Crystal	Space group	Case	Theory	Remark	Result
KB$_{2}$BiO$_{6}$	R$\bar{3}$	cell parameters taken from KB$_{2}$SbO$_{6}$	r²SCAN+D3(BJ)	-	average high-frequency dielectric constant 3.423; directionally averaged long-wavelength refractive index 1.850; signed birefringence (n$_{ε}$ − n$_{ω}$) -0.337
Al$_{4}$ZnSb$_{4}$S	R3m	shear strain of +2.25% between the [0001] and [1$\bar{1}$00] directions	DFT (PBEsol)	without LO-TO splitting	highest-frequency Γ mode without LO–TO splitting 429 1/cm
TlGaSrS$_{4}$	P4/nbm	-	DFT (r2SCAN)	-	crystal density 4.638 g cm⁻³; mean nearest-neighbor separation 2.489 Å; unit-cell parameter a 7.467 Å; c 6.292 Å; mean Tl-site bond distance (CN = 4) 2.511 Å
Cd$_{2}$SeTe	P3m1	-	DFT (PBEsol)	-	formation energy from the elements -0.5 eV/atom